Compound & Symmetry & System & Method & Remark & E$_{f}$ [eV] \\
\hline
chalcopyrite AgGaS$_{2}$ & I$\bar{4}$2d & neutral V$_{Ag}$, Ag-rich chemical potentials & r2SCAN meta-GGA & - & 1.0 \\
BiB3O6 & Pca21 & neutral B vacancy, site 4a at 0.0 0.82 0.08, B-rich & r2SCAN meta-GGA & - & 9.6 \\
hollandite-type BaRu$_{6}$O$_{12}$ & - & neutral V$_{O}$, 8g site at (0.05, 0.4, 0.92), under O-rich conditions & r2SCAN meta-GGA & - & 3.2 \\
wurtzite-stannite Cu$_{2}$CdSiS$_{4}$ & - & neutral V$_{Cd}$, Cd-rich chemical potentials & r2SCAN meta-GGA & - & 1.9 \\
MgNb$_{2}$S$_{4}$ & Pnnm & neutral V$_{S}$, 4g site at (0.33, 0.87, 0), under S-rich conditions & r2SCAN meta-GGA & - & 3.8 \\
La3Ge6N11 & P4bm & neutral N vacancy, site 2b at 0.5 0 0.11, N-rich & r2SCAN meta-GGA & - & 1.6 \\
MnInO3 & P63cm & neutral Mn vacancy, Mn-rich & r2SCAN+U & - & 6.8 \\
cubic SrNbO$_{3}$ & - & neutral V$_{Sr}$, Sr-rich chemical potentials & r2SCAN meta-GGA & - & 2.0 \\
Fe$_{4}$Ge & I4/m & neutral V$_{Fe}$, Fe-rich chemical potentials & r2SCAN meta-GGA & - & 1.3 \\
Na$_{3}$VO$_{3}$S & R3c & neutral Vac$_{V}$, V-rich chemical potentials & r2SCAN meta-GGA & ends as S on V's site beside a vacancy of S & 6.4 \\
ThPb3 & Pm-3m & neutral Pb vacancy, Pb-rich & r2SCAN meta-GGA & - & 0.5 \\
Mg$_{2}$VO$_{3}$(PO$_{4}$) & Cm & neutral Vac$_{O}$, Wyckoff position 2a at (0.52, 0, 0.53), O-rich limit & r2SCAN meta-GGA & - & 4.2 \\
SrMg$_{2}$N$_{2}$ & P$\bar{3}$m1 & neutral V$_{Sr}$, Sr-rich chemical potentials & r2SCAN meta-GGA & - & 4.9 \\
Zr$_{3}$Al$_{3}$C$_{5}$ & P6$_{3}$/mmc & neutral V$_{Zr}$, 4f (1/3, 2/3, z) with z = 0.6, Zr-rich chemical potentials & r2SCAN meta-GGA & - & 6.3 \\
CaRuGa2 & Pnma & neutral Ga vacancy, Ga-rich & r2SCAN meta-GGA & - & 2.2 \\
ThAgIn & P6$_{3}$/mmc & neutral V$_{Ag}$, Ag-rich chemical potentials & r2SCAN meta-GGA & - & 1.0 \\
NdHO & P4/nmm & neutral H vacancy, H-rich & r2SCAN meta-GGA & - & 1.3 \\
CsSn$_{2}$Cl$_{5}$ & I4/mcm & neutral V$_{Cl}$, 16l site at (0.16, 0.66, 0.37), under Cl-rich conditions & r2SCAN+rVV10 & - & 3.3 \\
Cs$_{5}$Sr & Cmmm & neutral V$_{Sr}$, Sr-rich chemical potentials & r2SCAN meta-GGA & - & -0.3 \\
SrIn2O4 & Pnma & neutral Sr vacancy, Sr-rich & r2SCAN meta-GGA & - & 8.5 \\
BaMnAsF & P4/nmm & neutral V$_{As}$, As-rich chemical potentials & r2SCAN meta-GGA & - & 3.9 \\
Ba$_{3}$Si$_{6}$O$_{9}$N$_{4}$ & P3 & neutral V$_{O}$, Wyckoff position 3d at (0.39, 0.02, 0.92), in the O-rich limit & r2SCAN meta-GGA & - & 5.9 \\
Bi$_{2}$IrO$_{6}$ & Pc & neutral V$_{Ir}$, Ir-rich chemical potentials & r2SCAN meta-GGA & - & 4.8 \\
La4ZnGa3 & I4/mmm & neutral Ga vacancy, site 4e at 0 0 0.25, Ga-rich & r2SCAN meta-GGA & - & 1.5 \\
pre-perovskite PbTiO3 & I4/m & neutral Pb vacancy, Pb-rich & r2SCAN meta-GGA & - & 4.8 \\
MgZnO$_{2}$ & R$\bar{3}$m & neutral V$_{Mg}$, Mg-rich chemical potentials & r2SCAN meta-GGA & - & 8.0 \\
high-temperature LaIr$_{2}$Si$_{2}$ & - & neutral V$_{Ir}$, Wyckoff position 2c at (0.25, 0.25, 0.63), Ir-rich limit & r2SCAN meta-GGA & - & 2.3 \\
Ge3Si2O(PO4)6 & P-31c & neutral O vacancy, site 12i at 0.14 0.47 0.31, O-rich & r2SCAN meta-GGA & - & 4.4 \\
Y$_{2}$Pd & Pnma & neutral V$_{Pd}$, Pd-rich chemical potentials & r2SCAN meta-GGA & - & 2.8 \\
Y$_{2}$O$_{2}$(CN$_{2}$) & P$\bar{3}$m1 & neutral V$_{N}$, N-rich chemical potentials & r2SCAN meta-GGA & - & 3.9 \\
layered double perovskite BaLaCo$_{2}$O$_{6}$ & - & neutral V$_{La}$, La-rich chemical potentials & r2SCAN+U & - & 12.9 \\
VO2(B) & C2/m & neutral O vacancy, site 4i at 0.13 0 0.51, O-rich & r2SCAN+U & - & 3.2 \\